Simulation summary

clean Pt(111), one impact of a neutral 6.8 eV Xe atom, angle to normal: 45°, impact parameters: 1.31 Å and 1.61 Å (two top-layer Pt atoms), slab temperature: 0 K, depth origin: topmost host atom, positive downward; r²SCAN molecular dynamics (remark: one trajectory, not a mean); kinetic energy of the projectile (at 1.3 fs) 6.87 eV; kinetic energy of the projectile (at 24 fs) 6.90 eV; kinetic energy of the projectile (at 44.4 fs) 6.92 eV; kinetic energy of the projectile (at 64.8 fs) 6.79 eV; kinetic energy of the projectile (at 85.7 fs) 6.13 eV; kinetic energy of the projectile (at 108.4 fs) 4.77 eV
amorphous Ga-Zn oxide (Ga:Zn = 1:2), Zn atom (bonded to 4 O; 3.65 Å from the defect) at an O vacancy holding one H (charge +1; as H on metal; the missing O was bonded to 2 Ga and 1 Zn; nearest metals Ga at 1.8 Å, Zn at 1.9 Å, Zn at 2.5 Å, Ga at 3.2 Å and Zn at 3.6 Å); LAK on r²SCAN geometries (remark: such values missed their lab check; a learned potential made the glass; includes a lasting rearrangement of the glass); quadrupole coupling C_Q of ⁶⁷Zn 29.3 MHz
O adatom on clean Al(111), adsorbate loading of 0.91 per nm²; r²SCAN+rVV10 (remark: this method missed its lab check); adsorption energy (negative if bound) -7.48 eV; adsorption energy (against half a free O2 molecule) -4.65 eV
InGaZnO₄ in the amorphous state, O atom (bonded to 2 In, 1 Ga and 1 Zn; 3.26 Å from the defect) at interstitial H (charge +1; as a hydroxyl; nearest metals Zn at 2.5 Å, Ga at 2.5 Å, In at 2.6 Å, In at 3.4 Å and In at 3.4 Å); HSE06 on r²SCAN geometries (remark: such values missed their lab check; a learned potential made the glass); quadrupole coupling C_Q of ¹⁷O -3.80 MHz
gas-phase reaction AlH2(hmds) → AlH + SiMe3(NHSiMe3), hmds: bis(trimethylsilyl)amido; r²SCAN-D4//PBE0-D3(BJ) (remark: not checked against measurements); activation enthalpy at 298 K (one step) 274.8 kJ/mol
trinickel silicide (Pm3̄m), (111) coherent twin boundary; LDA on r²SCAN geometries (remark: not checked against measurements); fault energy 247 mJ/m²
diamond cubic silicon, (Zn_Si + N_Si) complex, most favourable atomic arrangement for each defect charge; DD-r²SCAN; lowest principal value of the elastic dipole (positive if it expands the crystal) (charge -1, Fermi level at the valence band top) -14.3 eV; middle principal value of the elastic dipole (positive if it expands the crystal) (charge -1, Fermi level at the valence band top) -14.3 eV; highest principal value of the elastic dipole (positive if it expands the crystal) (charge -1, Fermi level at the valence band top) -7.7 eV
hydrogenated amorphous silicon carbonitride (SiCN:H) with 21% H (modelled as Si46N32C26H28), one Ne atom, at one cell's bottleneck, in a ring of 6 Si, 3 C and 3 N atoms, centred 0.69 Å from the nearest atom of the undisturbed glass, closest contact Ne to H 2.15 Å; r²SCAN+rVV10 (remark: the glass is a bond-switching model; bonds of the glass change); length of the hop over the barrier 4.2 Å; largest net move of an atom of the glass in the hop over the barrier 0.4 Å; barrier of that single hop from its shallower side (at coarser settings) 1.10 eV; barrier of that single hop from its deeper side (at coarser settings) 1.11 eV
gaseous BH(NEt2)⁺, singlet, cation of: (diethylamido)hydridoboron; ωB97X-D3(BJ); zero-point energy 4.136 eV
wurtzite zinc oxide, C_O center, most favourable atomic arrangement for each defect charge; HSE (remark: not checked against measurements); relaxation volume (charge 0) 3.2 Å³; slope of the formation energy with tensile biaxial strain in the (001) plane (charge 0) -34 meV/%; slope of the formation energy with tensile strain under uniaxial stress along [100] (charge 0, minimum over orientations) -23 meV/%; slope of the formation energy with tensile strain under uniaxial stress along [100] (charge 0, maximum over orientations) 17 meV/%
Ga–P bond cleavage in Ga(OH)₂(H₂O)-PH₂ (a cluster model of GaP) by HF in aqueous solution, pathway with the entering group first bound to the metal, at 1 M etchant with 2 more explicit waters; LC-ωPBE-D3(BJ)/SMD//B3LYP-D4 (remark: this method missed its lab check; the change with temperature is unreliable; the metal has fewer neighbors than in many solids, so may react far more easily than its film; the metal may hold too few waters; ωB97M-V's barriers on metals are below measured ones); log10 of the Eyring rate per bond in s⁻¹ (80 °C, 1 mol/L of etchant) 4.8
Zr₅ZnSb₃ (zirconium zinc antimonide) (P6₃/mcm), DFT-r2SCAN optimised crystal structure; LAK; mean Fermi velocity 3.89 ×10⁵ m/s
the aqueous equilibrium [NbF4(OH)(H2O)] + HF ⇌ [NbF5(H2O)2]; r²SCAN-D4/SMD//B3LYP-D4 with 12 explicit outer waters (remark: not checked against measurements, and ωB97M-V/SMD's mean absolute error on binding constants is 1.8 log units; a species often fell apart among outer waters); log10 of the equilibrium constant at 25 °C -0.9
3C-SiC (F-43m), Br on C's site, in the growth that favours it most, with chemical potentials relative to the elements of -1.15 eV for Br and -0.59 eV for C; r²SCAN with HSE06 band edges + a hydrogenic model with r²SCAN's band mass (remark: not converged with the cell's size; not checked against measurements); formation energy with Fermi level at valence band top (charge 0) 7.51 eV
gallium antimonide (F4̄3m), Zn replacing Ga at the coherent twin interface with (111) twin plane, rotational twin, defect charge q = -1; HSE06 on r²SCAN geometries (remark: not checked against measurements); segregation energy (on the site nearest the fault plane, negative if bound, from the side of the polar fault on which the guest's energy is lower) 0.013 eV; segregation energy (on the lowest site near the fault, negative if bound, from the side of the polar fault on which the guest's energy is lower) 0.008 eV
hydroxylated (001)-oriented monoclinic HfO₂ with 7.6 bridging OH nm⁻², plus 0.9 adsorbed HF nm⁻², reaction HF(g) → HF(surface, split or whole), A = 1.05 nm² per surface cell; rev-vdW-DF2//r²SCAN+rVV10 (remark: not checked against measurements); mean reaction energy (from zero up to this coverage) -1.43 eV
methylated a-SiO₂ representing SiOCH, with surface densities of 2.8 nm⁻² for Si-CH₃ and 1.4 nm⁻² for OH, reaction O-H* + SiH3(nBu) → O-SiH2(nBu)* + H2 (SiH3(nBu) = butylsilane), 1.45 nm² supercell, gas pressure 10 Pa; transition-state theory on ωB97M-V//r²SCAN+rVV10 (remark: not checked against measurements; one patch of a glass that a learned potential made; the slab may have a lower form); log10 of the rate constant of desorption of the gaseous product in s⁻¹ (250 °C) 12.8
Mo(110)-(2×1)-O (θ = 1/2, 3-fold hollow sites), C atom (bonded to 2 C, and to 3 Mo of the surface; one of 2 alike) of intact adsorbed 3-hexyne, coverage = 0.89/nm2; PBEsol ΔSCF on r²SCAN+rVV10 geometries (remark: not checked against measurements; a bond of the surface opens); core-level C 1s binding-energy shift (relative to C bonded to 2 C in gaseous hexyne, after adding the adsorbate-free surface's work function) -0.93 eV
aqueous cleavage of the Si-B bond of SiH2(OH)-BH3⁻ (a cluster model of boron-doped silicon) by HF, 1 M etchant, +3 explicit H2O, direct reaction, no adduct formed; r²SCAN-D4/SMD//B3LYP-D4 (remark: this method missed its lab check); Gibbs energy barrier at 25 °C (largest rise from the reactants or any minimum reached first) 64.7 kJ/mol; log10 of the Eyring rate per bond in s⁻¹ (25 °C, 1 mol/L of etchant) 1.5
interstitial N₂ in an amorphous In–Ga–Zn oxide with atomic ratio In:Ga:Zn = 5:1:6, at a void-edge site hosting molecular N₂ at q = 0, one N coordinated to Zn at 2.43 Å, the other not metal-coordinated, E_F = E_C, N₂ gas reference; HISS (remark: a learned potential made the glass; not checked against measurements; without dispersion; one site in one model); formation energy (charge 0) 0.81 eV
the gas-phase ion-pair formation e⁻ + GeH2(NHMe2) → GeH(NHMe2)⁺ + H⁻ + e⁻; PBE0-D3(BJ)//ωB97X-D3(BJ) (remark: not checked against measurements); thermochemical threshold energy at 0 K 8.44 eV
gas-phase reaction TeH(NiPr2) → TeH(NHiPr) + propene; ωB97M-V//PBE0-D3(BJ) (remark: not checked against measurements); activation enthalpy at 298 K (one step) 273.1 kJ/mol; Gibbs energy of activation at 298 K and 1 bar (one step) 272 kJ/mol; Gibbs energy of activation at 500 K and 1 bar (one step) 271 kJ/mol; Gibbs energy of activation at 700 K and 1 bar (one step) 270 kJ/mol
reaction Ni(EtCp)2(g) + Al(C2H5)3(g) → NiAl(s) + 2 cyclo[C(CHCH3)CHCHCHCH](g) + 3 C2H4(g) + 5/2 H2(g); ωB97M-V with measured sublimation enthalpies and rev-vdW-DF2's formation energy of the solid (remark: this method missed its lab check); reaction enthalpy at 298 K 2.79 eV
decomposition of surface-bound TiI to Ti* and I* on Si-terminated C54 TiSi₂ (111); harmonic transition-state theory on rev-vdW-DF2 (remark: this method missed its lab check on barriers); log10 of the forward rate constant in s⁻¹ (200 °C) 3.1; log10 of the forward rate constant in s⁻¹ (300 °C) 4.7; log10 of the forward rate constant in s⁻¹ (400 °C) 5.8; log10 of the backward rate constant in s⁻¹ (300 °C, per site at unit coverages) 12.1